Computed values

Task: estimate the r²SCAN result for the lithium manganese titanium oxide Li₉Mn₄Ti₃O₁₆ [P1].
Answer: D_calc 4.01 g/cm^3, ΔE vs. competing phases 45 meV per atom, atomization energy per atom 5.22 eV per atom and Fermi-level density of states 0.10 per eV per atom

Q: What does r²SCAN give for mercury(II) metavanadate [C2]?
A: The computed bandgap is 3.37 eV.

Q: What does HSE give for Br8 Ca1 Ge3 [R-3m]?
A: The computed direct gap E_g^dir is 3.06 eV.

Q: What does GGA-PBE give for the magnesium vanadium hydride MgV₁₁H₈ [P4/mmm]?
A: The maximum local magnetic moment is 0.67 μ_B, the net magnetization is 0.00 T, the magnitude of the spin polarisation of the Fermi-level density of states is 0.0 % and the energy by which FM order is favored over the best competing order is -10 meV per magnetic atom.

Task: estimate the r²SCAN result for the zinc aluminum tantalum nitride Zn₂Al₂TaN₅ [P2₁].
Answer: net magnetization 0.00 μB/atom

Q: What does r²SCAN+rVV10 give for the rubidium thallium bromide RbTlBr₃ [P4/mmm]?
A: The formation energy is -1.16 eV per atom.

Task: estimate the r²SCAN result for Os1 Se1 Te1 [Pca2₁].
Answer: formation energy -0.18 eV per atom

Q: What does r²SCAN give for the zirconium tantalum molybdenum carbide Zr₆Ta₂Mo₂C₉ [R-3m]?
A: The D_calc is 8.45 g/cm^3, the ΔE vs. competing phases is 29 meV per atom, the atomization energy per atom is 7.63 eV per atom and the Fermi-level density of states is 0.31 per eV per atom.

Task: estimate the r²SCAN+rVV10 result for potassium pentafluorobismuthate(III) [Pnma].
Answer: bulk elastic modulus 40 GPa

Task: estimate the HSE result for the barium bismuth hydride Ba₂BiH [P4/nmm].
Answer: computed direct gap E_g^dir 1.09 eV

Q: What does r²SCAN give for the Mn-Ir-Zn-Sn compound MnIr₄Zn₂Sn [P4/mmm]?
A: The G is 93 GPa and the elastic modulus is 245 GPa.

Task: estimate the r²SCAN result for the sodium silver arsenide Na₅AgAs₂ [Pmmn].
Answer: D_calc 3.35 g/cm^3, ΔE vs. competing phases 44 meV per atom and atomization energy per atom 2.22 eV per atom

Q: What does r²SCAN+D4 give for F2 H6 N1 Si1 [P-3]?
A: The net magnetization is 0.00 μB/atom.

Q: What does PBEsol against the same mixture give for Sn9Si16O30S20 [C2] (compare: mixture)?
A: The E(compound) − E(competing-phase mixture) in PBEsol is 27 meV per atom.

Q: What does an optimally tuned hybrid (PBE-based) give for copper thiophosphate [Pmn2₁]?
A: The tuned short-range Fock exchange fraction α is 24.6 % and the spread of the WF selected for tuning is 3.12 Å².

Q: What does r²SCAN+rVV10 give for ordered Cs₀.₅Na₀.₅MnAs [P4/nmm]?
A: The cell volume per atom is 24.2 Å^3/atom.